Calculations on YGaAl2 [P4/mmm] with DFT (PBEsol) yield a formation energy from the elements of -0.49 eV/atom.
With hybrid DFT (HSE06), we obtain for NbPtS$_{3}$Se [P3m1] (remark: doubtful: it includes the strain energy of another functional's geometry) a formation energy from the elements of -0.72 eV/atom.
With DFT (LDA), we obtain for chalcopyrite magnesium germanium phosphide (remark: doubtful: it includes the strain energy of another functional's geometry) a formation energy from the elements of -0.31 eV/atom.
Calculations on TiMoNi [Fmmm] with revTPSS (remark: doubtful: it includes the strain energy of another functional's geometry) yield a formation energy from the elements of -0.18 eV/atom.